Calculated properties

| Crystal | Case | Method | Remark | Transition level above valence band of In0.5Ga0.5As (0/-1) [eV] |
|---|---|---|---|---|
| a regular As-As bond with added Cl near the interface of Al2O3 on As-terminated In0.5Ga0.5As(001) | 1.2 Å into the In0.5Ga0.5As from interface 1, the upper As-terminated (001) face of In0.5Ga0.5As against Al2O3 | HSE06 | one site in one model; the passivant doesn't stay bonded at the defect; includes a wider rearrangement of the stack; this method missed its lab check | 0.12 |